DFT results

Crystal; Theory; Remark; Energy of the proposed path's top above the separately adsorbed reactants [eV]
reaction CuI* + H* → Cu* + HI* on Al/Cu-terminated η2-CuAl(001) (axes b < c < a); r2SCAN+rVV10//rev-vdW-DF2; "the same calculation in rev-vdW-DF2 missed its lab check; no saddle, and the path may rise further"; 2.34